First-principles data

gas-phase dissociative ionization e⁻ + SiMe2(NiPr2) → SiMe(NiPr2) + CH3⁺ + 2 e⁻ by r2SCAN-D4//ωB97X-D3(BJ) (remark: not checked against measurements) => thermochemical threshold Eth(0 K) 12.27 eV
gas-phase dissociative electron attachment e⁻ + Sb(SiMe3)3 → Sb(SiMe3)2 + SiMe3⁻ by B2GP-PLYP-D3(BJ)//ωB97X-D3(BJ) (remark: not checked against measurements) => thermochemical threshold Eth(0 K) 2.02 eV
electron-induced dipolar dissociation of gaseous IrBr(CO)₃ into Br⁻ and Ir(CO)₃⁺ by ωB97M-V//ωB97X-D3(BJ) (remark: not checked against measurements) => thermochemical threshold Eth(0 K) 7.79 eV
gas-phase DEA reaction SiCl(NH₂)₃ + e⁻ → Si(NH₂)₃⁻ + Cl by PBE0-D3(BJ)//ωB97X-D3(BJ) (remark: not checked against measurements) => thermochemical threshold Eth(0 K) 4.39 eV
gas-phase dissociative ionization e⁻ + HfCpF2 → HfCpF + F⁺ + 2 e⁻ by ωB97M-V//ωB97X-D3(BJ) (remark: not checked against measurements; spin-contaminated) => thermochemical threshold Eth(0 K) 24.12 eV
the gas-phase dissociative ionization e⁻ + HfF2Cl → HfFCl + F⁺ + 2 e⁻ by B2GP-PLYP-D3(BJ)//ωB97X-D3(BJ) (remark: not checked against measurements) => thermochemical threshold Eth(0 K) 24.16 eV
electron-induced dipolar dissociation of gaseous RuO₂ into O⁻ and RuO⁺ by ωB97M-V//ωB97X-D3(BJ) (remark: not checked against measurements; unsure, as CCSD(T) disagrees; a ground state's spin is unsure) => thermochemical threshold Eth(0 K) 12.09 eV
gas-phase dissociative electron attachment e⁻ + InMe(NMe2) → InMe⁻ + NMe2 by r2SCAN-D4//ωB97X-D3(BJ) (remark: not checked against measurements) => thermochemical threshold Eth(0 K) 0.76 eV
gas-phase dissociative ionization e⁻ + SiH3(dmae) → SiH3 + dmae⁺ (rearranged) + 2 e⁻, dmae: 2-dimethylaminoethoxo by B2GP-PLYP-D3(BJ)//ωB97X-D3(BJ) (remark: not checked against measurements) => thermochemical threshold Eth(0 K) 9.51 eV
gas-phase DEA reaction SeH(NH₂) + e⁻ → Se(NH₂)⁻ + H by B2GP-PLYP-D3(BJ)//ωB97X-D3(BJ) (remark: not checked against measurements) => thermochemical threshold Eth(0 K) 1.40 eV
the gas-phase dissociative ionization e⁻ + AlMe(PH3) → Al(PH3)⁺ + CH3 + 2 e⁻ by CCSD(T)//ωB97X-D3(BJ) (remark: not checked against measurements) => thermochemical threshold Eth(0 K) 8.27 eV
gas-phase dissociative ionization e⁻ + InMe(CF3) → In(CF3) + CH3⁺ + 2 e⁻ by CCSD(T)//ωB97X-D3(BJ) (remark: not checked against measurements) => thermochemical threshold Eth(0 K) 10.68 eV
gas-phase ion-pair formation e⁻ + Hf(NMe2)(OMe) → Hf(NMe2)⁺ + OCH3⁻ + e⁻ by PBE0-D3(BJ)//ωB97X-D3(BJ) (remark: not checked against measurements) => thermochemical threshold Eth(0 K) 9.48 eV
gas-phase dissociative ionization e⁻ + TaEtCl2 → TaCl2⁺ + C2H5 + 2 e⁻ by PBE0-D3(BJ)//ωB97X-D3(BJ) (remark: not checked against measurements; a ground state's spin is unsure) => thermochemical threshold Eth(0 K) 10.57 eV
gas-phase dipolar dissociation e⁻ + CF₃CH₂OH → CF₃⁻ + CH₂OH⁺ + e⁻, parent molecule: 2,2,2-trifluoroethanol by B2GP-PLYP-D3(BJ)//ωB97X-D3(BJ) (remark: not checked against measurements) => thermochemical threshold Eth(0 K) 9.82 eV
process AgBr(g) + e⁻ → Ag(g) + Br⁺(g) + 2e⁻ by ωB97M-V//ωB97X-D3(BJ) (remark: not checked against measurements; includes a large, rough spin-orbit shift) => thermochemical threshold Eth(0 K) 14.57 eV
the gas-phase dissociative ionization e⁻ + SeH(NEtMe) → Se(NEtMe) + H⁺ + 2 e⁻ by B2GP-PLYP-D3(BJ)//ωB97X-D3(BJ) (remark: not checked against measurements) => thermochemical threshold Eth(0 K) 16.18 eV
gas-phase electron-impact dissociative ionization Si(SiH₃)Cl₂ + e⁻ → Cl⁺ + Si(SiH₃)Cl + 2e⁻ by CCSD(T)//ωB97X-D3(BJ) (remark: not checked against measurements) => thermochemical threshold Eth(0 K) 16.39 eV
gas-phase dissociative electron attachment e⁻ + InCpMe → InCp⁻ (rearranged) + CH3 by B2GP-PLYP-D3(BJ)//ωB97X-D3(BJ) (remark: not checked against measurements) => thermochemical threshold Eth(0 K) 0.28 eV
dissociative electron attachment to gas-phase CHCl₃ yielding H⁻ and CCl₃ by B2GP-PLYP-D3(BJ)//ωB97X-D3(BJ) (remark: not checked against measurements) => thermochemical threshold Eth(0 K) 3.34 eV
the gas-phase dissociative ionization e⁻ + PH(SiH3) → PH + SiH3⁺ + 2 e⁻ by ωB97M-V//ωB97X-D3(BJ) (remark: not checked against measurements) => thermochemical threshold Eth(0 K) 10.86 eV
gas-phase dissociative ionization e⁻ + BMeI2 → BI2⁺ + CH3 + 2 e⁻ by PBE0-D3(BJ)//ωB97X-D3(BJ) (remark: not checked against measurements) => thermochemical threshold Eth(0 K) 11.16 eV
gas-phase ion-pair formation e⁻ + Ir(hfac)(CO)2 → Ir(hfac)(CO)⁻ + CO⁺ + e⁻, hfac: hexafluoroacetylacetonato by B2GP-PLYP-D3(BJ)//ωB97X-D3(BJ) (remark: not checked against measurements) => thermochemical threshold Eth(0 K) 14.58 eV
gas-phase dissociative electron attachment e⁻ + GeMe(OH)3 → GeMe(OH)2⁻ + OH by r2SCAN-D4//ωB97X-D3(BJ) (remark: not checked against measurements) => thermochemical threshold Eth(0 K) 2.63 eV
gas-phase dissociative ionization e⁻ + Fe(C4H6) → Fe⁺ + 1,3-C4H6 + 2 e⁻, ligand: butadiene by PBE0-D3(BJ)//ωB97X-D3(BJ) (remark: not checked against measurements; a ground state's spin is unsure) => thermochemical threshold Eth(0 K) 8.84 eV
the gas-phase ion-pair formation e⁻ + Ir(EtCp)(cod) → Ir(cod)⁺ + EtCp⁻ + e⁻, cod: 1,5-cyclooctadiene by B2GP-PLYP-D3(BJ)//ωB97X-D3(BJ) (remark: not checked against measurements) => thermochemical threshold Eth(0 K) 9.35 eV
dissociative electron attachment to gas-phase TaOBr₂ yielding Br⁻ and TaOBr by B2GP-PLYP-D3(BJ)//ωB97X-D3(BJ) (remark: not checked against measurements; a ground state's spin is unsure) => thermochemical threshold Eth(0 K) 1.43 eV
reaction SnOCl(g) + e⁻ → SnO⁺(g) + Cl(g) + 2e⁻ by r2SCAN-D4//ωB97X-D3(BJ) (remark: not checked against measurements) => thermochemical threshold Eth(0 K) 11.68 eV
gas-phase dissociative electron attachment e⁻ + Pd(acac) → Pd⁻ + acac, acac: acetylacetonato by B2GP-PLYP-D3(BJ)//ωB97X-D3(BJ) (remark: not checked against measurements) => thermochemical threshold Eth(0 K) 2.18 eV
the gas-phase dissociative ionization e⁻ + SiCl2BrI → SiCl2I⁺ + Br + 2 e⁻ by PBE0-D3(BJ)//ωB97X-D3(BJ) (remark: not checked against measurements) => thermochemical threshold Eth(0 K) 11.40 eV
gas-phase electron-impact dissociative ionization e + (CF₃)₂C=CH₂ → CF₃C(CF₂)CH₂⁺ + F + 2e, parent molecule: hexafluoroisobutene by ωB97M-V//ωB97X-D3(BJ) => thermochemical threshold Eth(0 K) 12.94 eV
the gas-phase dissociative ionization e⁻ + SnH(OH)2 → Sn(OH)2⁺ + H + 2 e⁻ by PBE0-D3(BJ)//ωB97X-D3(BJ) (remark: not checked against measurements) => thermochemical threshold Eth(0 K) 10.25 eV